DFT results

| Compound | Functional | Remark | Result |
|---|---|---|---|
| WIrTa metallic glass (atomic ratio W:Ir:Ta = 50:40:10) | r2SCAN meta-GGA | a learned potential made the glass | mass density ρm 19.45 g/cm³; average coordination number 12.1; mean bond length 2.823 Å; ΔEf 0.00352 eV per atom |
| amorphous Si58Li25B17 oxide | r²SCAN with HSE06's shift | a learned potential made the glass | calculated Tauc gap 7.22 eV; n(633 nm) 1.504 |
| a-Ge–Te–Se (25 at.% Ge, 61 at.% Te and 14 at.% Se) | r²SCAN+rVV10 | a learned potential made the glass | mass density ρm 5.270 g/cm³; Young's modulus (Y) 19.6 GPa; average coordination number 2.55; mean bond length 2.628 Å; ΔEf 0.0162 eV per atom |
| a-AsS (atomic ratio As:S = 20:80) | HSE06 hybrid DFT | a learned potential made the glass | calculated E_gap (excl. tail states) 2.85 eV |
| amorphous zinc tungsten indium oxide (W/(Zn+W+In) = 0.2, In/(Zn+W+In) = 0.13) | r²SCAN+rVV10 | a learned potential made the glass | mass density ρm 6.319 g/cm³; Young's modulus (Y) 79.7 GPa; average coordination number of the cations 4.63; mean bond length 1.983 Å; ΔEf -1.82 eV per atom |
| a-Ge–As–Te–S (25 at.% Ge, 5 at.% As, 25 at.% Te and 45 at.% S) | r²SCAN with HSE06's shift | a learned potential made the glass; this method failed a lab check: Tauc gap, between like materials | calculated Tauc gap 1.23 eV |
| amorphous silicon phosphorus oxide (P/(Si+P) = 0.28) | r2SCAN meta-GGA | a learned potential made the glass | εs 4.17 |
| a-Ga–Ge–Se (26 at.% Ga, 40 at.% Ge and 34 at.% Se) | r²SCAN with HSE06's shift | a learned potential made the glass; this method failed a lab check: Tauc gap, between like materials | calculated Tauc gap 0.892 eV |
| amorphous Si51B42K7 oxide | r2SCAN meta-GGA | a learned potential made the glass | εs 4.29 |
| amorphous silicon potassium aluminum oxide (K/(Si+K+Al) = 0.19, Al/(Si+K+Al) = 0.07) | r²SCAN+rVV10 | a learned potential made the glass | mass density ρm 2.323 g/cm³; Young's modulus (Y) 56.8 GPa; average coordination number of the cations 4.60; mean bond length 2.020 Å; ΔEf -2.93 eV per atom |
| amorphous Ge36S50Te14 | r²SCAN+rVV10 | a learned potential made the glass | mass density ρm 3.525 g/cm³; Young's modulus (Y) 19.5 GPa; average coordination number 2.71; mean bond length 2.333 Å; ΔEf -0.197 eV per atom |
| amorphous silicon aluminum calcium oxide (Al/(Si+Al+Ca) = 0.17, Ca/(Si+Al+Ca) = 0.14) | r²SCAN+rVV10 | a learned potential made the glass | mass density ρm 2.487 g/cm³; Young's modulus (Y) 69.3 GPa; average coordination number of the cations 4.30; mean bond length 1.801 Å; ΔEf -3.07 eV per atom |